A silicon substitutional on bismuth in BiLi6KO6 in R-3m, #166 (1 in 4) was studied in mBJ, where its computed largest energy gap near the Fermi level equals 3.462 eV and its computed energy separation between the highest filled and lowest empty states equals 0.000 eV.
Co3Rh(311) surface in Pm-3m, #221 (5.4 Å film) was studied in r2SCAN, where its density of electronic states g(E) within roughly 0.2 eV on either side of the Fermi level equals 0.823 states/eV per atom, its spin polarization P close to the Fermi level equals -69.10 % and its largest atomic spin magnetic moment equals 2.184 μ_B.
PdIrLa2 in P4/mmm, #123 was studied in HSE06, where its computed energy gap equals 0.00 eV.
Within MACE-MPA-0 (machine-learned potential), a neutral Nb vacancy (next to 4 Ir and 8 Ru) in Nb3Ru7Ir2 in P-4m2 (48-atom cell, from the pure elements) is found to have a formation enthalpy of 4.08 eV.
WTiTaZrC4 in Cm, #8 was studied in PBEsol+DMFT, where its largest long-lived d-shell local moment in the paramagnetic state equals 0.039 μ_B, its maximum instantaneous local moment of a d shell equals 1.504 μ_B and its quasiparticle mass renormalisation equals 1.019.
BaSr3Zr4O12 in Pm was studied in r2SCAN, where its a-axis length equals 5.841 Å, its length of lattice vector b equals 8.257 Å and its unit cell dimension c equals 5.862 Å.
Within B1WC, Zn4Hg2S3Se3 in P1, #1 is found to have a computed largest energy gap near the Fermi level of 1.331 eV and a computed energy separation between the highest filled and lowest empty states of 1.331 eV.
Within PET-OMat-S (machine-learned potential), ZrScTe in P4/nmm, #129 (remark: without LO-TO splitting) is found to have a top zone-centre optical mode of 249 1/cm.
Mg2LaPt in Cmcm was studied in PBEsol, where its K_0 equals 66 GPa.
Sr substituting for Ba in Ba2BiTaO6 in R-3 (1 in 8) was studied in r2SCAN+D3(BJ), where its substitution energy equals 0.14 eV.
Within PBEsol, Ni substituting for Ca in CaCu2O3 in Pmmn (1 in 8) (remark: doubtful) is found to have a substitution energy of 5.32 eV.
The (100) surface of GaAl2AsSb2 in I-4m2 (6.4 Å film) was studied in HISS, where its electron affinity χ equals 4.74 eV.